Calculated properties

Within HSE, Bi3Sb3F22 [P1] is found to have a calculated energy gap of 5.42 eV.
The (001) face of Tl3In5(OH)16F8 [P-1] was studied in r2SCAN+rVV10 (remark: from the mean of two faces 0.8 eV apart), where its ionization energy (IE) calculated with a semilocal XC functional equals 7.70 eV and its semilocal EA equals 5.48 eV.
Within r²SCAN, Hf2Zr3Ru4Pt2 [I4/mmm] is found to have a shear modulus G of 84 GPa and a Young modulus of 221 GPa.
Within r2SCAN+rVV10, the (0001) face of KPt2Te3 (potassium platinum telluride) [R-3m] is found to have an E_surf of 0.21 J m⁻².
Cu2Ta4O11 [C2221] was studied in HSE, where its ΔHf equals -2.48 eV atom⁻¹.
Within r2SCAN+rVV10, Cs4Li4CrMo3O16 [P-43m] is found to have a total magnetic moment per atom of 0.00 μ_B/atom.
Within r2SCAN+rVV10, the (010) face of SiTe [Cmc21] is found to have an E_surf of 0.18 J m⁻².
Li3Mn2N2 (lithium manganese nitride) [Pmma] was studied in r²SCAN, where its ΔHf equals -0.50 eV atom⁻¹.
Within r²SCAN, Rh8Zn6Te (rhodium zinc telluride) [P4/mmm] is found to have a calculated energy gap of 0.00 eV.
Cu3TiO4 (copper titanium oxide) [P2/m] was studied in r2SCAN+U+rVV10, where its total magnetic moment per atom equals 0.00 μ_B/atom.
Within GGA-PBEsol, Rb4ScHf2SnSbO12 [P3m1] is found to have a shear modulus G of 65 GPa and a Young modulus of 168 GPa.
Within HSE, MgMo2O7 (magnesium molybdenum oxide) [Pa-3] is found to have a calculated minimum direct energy gap of 5.11 eV and a bandgap calculated with spin–orbit coupling (SOC) of 5.09 eV.
Rb2NaLiSrCa3I12 [C2] was studied in r2SCAN+rVV10, where its V/N equals 43.4 Å³/atom.
Bi2CdO4 [P21/c] was studied in HSE, where its calculated energy gap equals 3.72 eV.
Within r2SCAN+U+rVV10, Mo2O5F2 [P1] is found to have an incompressibility of 23 GPa.
Within r2SCAN+U+rVV10, Fe9O10 (iron oxide) [P-1] is found to have a largest atomic magnetic moment of 3.63 Bohr magnetons, a Js of 0.00 T and a ferromagnetic stabilization energy relative to the lowest competing magnetic order of -89 meV per magnetic atom. Experimentally, Fe0.9O (alloy, Fm-3m) has a saturation magnetisation of 0.276 T (low temperature, anomalous ferromagnetic-like off-stoichiometric sputtered film, antiferromagnetic in bulk, SQUID magnetometry).